Computed values

Cd6S3Te2Se in P31m / revPBE (remark: doubtful: it includes the strain energy of another functional's geometry) / formation energy referenced to the P3m1 phases of Cd$_{2}$SSe and Cd$_{2}$STe: -0.459 meV per atom